Computed values

[derived from HSE06, and from a hydrogen-like model (on r2SCAN's band mass), and from the study of a defect (r2SCAN, against HSE06's band edges)] Be4Sr4Ge19 [I-43m], substitutional P impurity at the Ge site: formation energy of ionised P at the conduction-band bottom = -0.06 eV
[derived from HSE06, and from a hydrogen-like model (on r2SCAN's band mass), and from the study of a defect (r2SCAN, against HSE06's band edges)] Zn4Ba4Ge19 [R3c], substitutional P impurity at the Ge site: formation energy of ionised P at the conduction-band bottom = 0.49 eV